* TaW3S4Se4 (space group Imm2), neutral Se-on-S antisite defect (next to 1 Ta and 2 W), 24-atom cell: r2SCAN near-Fermi-level density of states (DOS, window half-width ≈ 0.4 eV) 0.255 states/eV per atom
* Ta2VO6 (space group P42/mnm), Sn substituting for V, 1 in 4: PBEsol (remark: not the ground state) total spin moment per cell 9 Bohr magnetons, largest atomic spin magnetic moment 1.994 Bohr magnetons